DFT results

* W (space group Im-3m), Zn migration by the vacancy mechanism, path: the lowest for long-range travel, on W's site, paired with a vacancy of W: RPBE (remark: the same calculation in PBEsol missed its lab check) lowest principal value of the saddle's elastic dipole less the ground state's orientation average (positive if it expands the crystal) -2.9 eV, middle principal value of the saddle's elastic dipole less the ground state's orientation average (positive if it expands the crystal) 3.8 eV, highest principal value of the saddle's elastic dipole less the ground state's orientation average (positive if it expands the crystal) 5.2 eV